First-principles data

With PBEsol, we obtain for Ge2 Ir1 Ni1 Pd2 [P-4m2] ([100] axis strained uniaxially by -2.4%) an atomic volume of 14 Å³/atom.
With r2SCAN, we obtain for Al1 As4 B1 Ga2 [Cm] a calculated density of 4.863 g/cc, a mean nearest-neighbour (NN) spacing of 2.272 Å, a lattice parameter a of 12.76 Å, a cell parameter along the b axis of 3.846 Å, a unit cell dimension c of 6.729 Å and a conventional-cell β of 99.56 degrees.